DFT results

* C₈H₃₂B₆CrO₂ (space group P2₁/c), under an applied pressure of 1.5 GPa: hybrid DFT (HSE06) (remark: not the ground state; doubtful: the cells may be in different spin or electronic states, so their differences needn't come from the stated change) average electron effective mass 4.50 m_0
* thiourea phase V (CH₄N₂S), under an applied pressure of 8 GPa: HSE06+D3 average electron effective mass 1.11 m_0
* ordered CuSn₀.₅Si₀.₅P₂ (space group Fmm2): DFT-PBEsol density of states N(E) averaged over approximately E_F ± 0.4 eV 0.381 states/eV per atom, relative energy E_rel (reference: I4̄ ordering) -5.817 meV/atom
* scheelite GdAsO₄: DFT (r2SCAN) average electron effective mass 1.35 m_0
* Bi₂MgBa₂ (space group Cmc2₁), [010] axis strained uniaxially by -2.4%: PET-OMat-S (machine-learned potential) volume 41.1 A^3/atom
* Al₃Cu₃Ni₃NbTi₂ (space group Imm2), under an applied pressure of 5 GPa: r²SCAN+rVV10 calculated bandgap energy 0.00 eV
* NbK₂FrO₄ (space group I4̄2m), shear strain of +4.5% between the [110] and [001] directions: DFT-PBEsol average electron effective mass 0.51 m_0
* Mg2Hf2SbAs (space group Cmcm): DFT-PBEsol volume 21.1 A^3/atom
* Ca4N2Se (space group Cmcm): r²SCAN50 calculated minimum vertical band gap 4.267 eV
* Ni₅Mn₄ (space group I4/mmm), (001) biaxial strain, ε = +3%: HISS (remark: not the ground state) calculated bandgap energy 0.00 eV
* Ni₂PtCo₆ (space group P3̄m1): hybrid DFT (HSE06) calculated bandgap energy 0.00 eV
* Al₃AgNi₂ (space group P3m1): hybrid DFT (HSE06) density of states N(E) averaged over approximately E_F ± 0.2 eV 0.265 states/eV per atom
* C6H8N2O2 (space group P21/c), at 8 GPa: DD-RSH-CAM calculated minimum vertical band gap 4.209 eV
* Ni₅Co (space group C2/m), (001) biaxial strain, ε = -1%: PET-OMat-S (machine-learned potential) volume 10.6 A^3/atom
* ZnCu₂SiO₄ (space group C2/m): DFT-PBEsol average electron effective mass 0.52 m_0
* In₂LiS₃I (space group Cm): PET-OMAD-S (machine-learned potential) volume 26.5 A^3/atom
* Mg4SiGeO8 (space group F-43m), +1.5% biaxial strain in the (001) plane, other dimensions held: DFT-PBEsol (remark: doubtful: two programs disagree under PBEsol) energy difference ΔE with respect to the unstrained lattice 5.062 meV/atom
* Pt4PdCo7 (space group P-1): EAM (force field) minimum optical phonon frequency ω_min at the Γ point (imaginary modes negative) 76.74 cm^-1
* Ta2WN3 (space group P-6), on the lattice of Ta2NbN3: DFT-PBEsol density of states N(E) averaged over approximately E_F ± 0.2 eV 0.378 states/eV per atom
* AlCu₂Pt (space group P4/mmm): MACE-MPA-0 (machine-learned potential) B_0 168 GPa
* Sr2RhFeSi2 (space group P-4m2): DFT-PBEsol formation enthalpy -0.58 eV/atom
* HfZnMgO₄ (space group Cm): MACE-MPA-0+D3(BJ) (machine-learned potential) volume 13.0 A^3/atom
* HgSe2 (space group Fm-3m), on the lattice of ZnSe2: vdW-DF3-opt1 density of states N(E) averaged over approximately E_F ± 0.2 eV 0.686 states/eV per atom, average Fermi velocity 7.072 10⁵ m/s
* Al₂Cd₂Se₃Te₂ (space group P3̄m1), under biaxial strain of +3% in the (0001) plane, other dimensions fixed: r²SCAN+D3(BJ) energy difference ΔE with respect to the unstrained lattice 15.35 meV/atom, average in-plane stress (σ_xx + σ_yy)/2 (tensile > 0) 2.972 GPa
* ordered Sr₀.₈Ca₀.₂S (space group I4/mmm): PET-OMat-S (machine-learned potential) G_H 33.16 GPa, isotropic Young's modulus in the Voigt–Reuss–Hill (VRH) scheme 81.51 GPa, C11 92.06 GPa, C12 37.66 GPa, C13 20.44 GPa, C33 110.0 GPa
* Ag₃RhCa₄ (space group R3̄m): PET-MAD-S 1.6 (machine-learned potential) C44 20.09 GPa, polycrystalline Poisson's ratio ν (Hill average) 0.312, speed of sound (longitudinal, polycrystalline) 3.851 km s⁻¹, transverse sound velocity v_t of the polycrystalline aggregate 2.011 km s⁻¹, Debye temperature (elastic) 234.2 K
* Ga3Al2N2P3 (space group Cm): TASK average electron effective mass 0.23 m_0
* Mg2Zr2Mn (space group I4/mmm), -3% uniaxial strain along [110]: CHGNet 0.3.0 (machine-learned potential) energy difference ΔE with respect to the unstrained lattice 2.074 meV/atom, uniaxial normal stress (compression negative) -0.896 GPa
* VBaBr₆ (space group R3̄): GAM (remark: doubtful: it relaxed to a cell whose proportions differ from the given one's by over 8%) formation enthalpy -1.21 eV/atom
* Al₅Cu₂ (space group R3̄m), (0001) biaxial strain, ε = +1.6%: EAM (force field) energy difference ΔE with respect to the unstrained lattice 3.682 meV/atom, average in-plane stress (σ_xx + σ_yy)/2 (tensile > 0) 2.341 GPa
* ZnScInO₄ (space group R3m), under biaxial strain of +2% in the (0001) plane, other dimensions fixed: DFT-PBEsol energy difference ΔE with respect to the unstrained lattice 10.86 meV/atom, average in-plane stress (σ_xx + σ_yy)/2 (tensile > 0) 7.334 GPa
* Ag₂LaO₄ (space group I4₁/a), (001) biaxial strain, ε = +0.75%: DFT (r2SCAN) energy difference ΔE with respect to the unstrained lattice 0.693 meV/atom, average in-plane stress (σ_xx + σ_yy)/2 (tensile > 0) 1.319 GPa